Crystal  Symmetry  Functional  Shear modulus (Hill average) [GPa]  Young's modulus (Hill average) [GPa]  Highest zone-centre vibration of the computed cell [cm⁻¹]  Energy of mixing from Zn2GePbAs4 and Cd2GePbAs4 in the I-42m structure [meV/atom]  Poisson's ratio (Hill average)  Longitudinal speed of sound in a polycrystal [km/s]
Zn3CdGe2Pb2As8  C2, monoclinic  PET-MAD-S 1.6 (machine-learned potential)  30.30  77.61  264.5  4.581  0.281  4.055